First-principles data

Crystal  Space group  System  Functional  Remark  Result
tetragonal TlNi2S2  #139  point defect Fe_Ni, on 1 of 10 sublattice sites  rSCAN  -  D(E) averaged from about 0.4 eV below to about 0.4 eV above E_F 0.818 states/eV per atom; spin polarization near the Fermi level 10.49 %; total spin magnetic moment of the cell 0.891 μB; highest spin magnetic moment among all atomic sites 2.765 μB
trigonal Hf3SSe5  #156  neutral point defect H_i, 36-atom supercell, referenced to the pure elements  rVV10  doubtful: it includes the strain energy of another functional's geometry  E_f 0.93 eV
ZrSnGe4Si2O16  Cm  -  r2SCAN  -  average volume per atom 9.7 A^3/atom
orthorhombic LaCeTe6  #38  -  PBE+D3(BJ)  doubtful  D(E) averaged from about 0.2 eV below to about 0.2 eV above E_F 0.627 states/eV per atom; spin polarization near the Fermi level 59.33 %